DFT results

According to r²SCAN+rVV10, C7H18N2 (space group Cmc21, orthorhombic) has a mean Bader charge (C) of 0.13 e, a mean Bader charge (H) of 0.08 e and a mean Bader charge (N) of -1.16 e.